Simulation summary

zinc copper oxide (Zn7CuO8) (P4/mmm, no. 123) | r²SCAN+rVV10 | electronic density of states near the Fermi level (within about 0.4 eV) 0.070 states/eV per atom | spin polarization around the Fermi energy -79.94 % | largest on-site spin moment 0.647 μ_B
Au4Cu3Li (I4/mmm) | LDA (remark: doubtful: it includes the strain energy of another functional's geometry) | E_f -0.19 eV/atom
ruthenium yttrium fluoride (RuYF6) (R-3m, no. 166), lattice parameters set to RuAuF6 values | r2SCAN | ⟨d_NN⟩ 2.085 Å | average distance from the Y site to its 12 nearest neighbors 2.671 Å
Mn3FeB3C (Pm, no. 6), +1.6% equibiaxial strain in (001) | PBEsol | average volume per atom 8.0 Å³ per atom
B3N2As (Fmm2, no. 42), lattice parameters set to B3N2P values | r²SCAN+D3(BJ) | electronic density of states near the Fermi level (within about 0.2 eV) 0.102 states/eV per atom
barium titanium arsenide (BaTiAs2) (P63/mmc, no. 194), lattice parameters set to BaHfAs2 values | PBEsol | electronic density of states near the Fermi level (within about 0.2 eV) 0.315 states/eV per atom
rhodium zinc antimonide (Rh3Zn2Sb) (P-3m1, no. 164), -0.8% uniaxial strain parallel to [11-20] | LAK | electronic density of states near the Fermi level (within about 0.2 eV) 0.406 states/eV per atom
Zn4SSe2Te (P-4m2, no. 115) | MACE-MPA-0+D3(BJ) (machine-learned potential) | minimum optical phonon frequency ω_min at the Γ point (imaginary modes negative) 39.66 cm^-1